Simulation summary

Mg2BiS in R-3m was studied in DFT-LDA, where its energy of formation equals -0.84 eV/atom.